Computed values

| Crystal | Symmetry | Case | Theory | min. optical phonon freq. at Γ (imag. as negative) [1/cm] |
|---|---|---|---|---|
| Pd9AlIn2 | Immm | biaxially strained by +2.4% in the (001) plane | r2SCAN | 54.57 |